Simulation summary

Hf3Ni2Zn9 (Immm); GGA-PBEsol; average volume per atom 14.7 Å³ per atom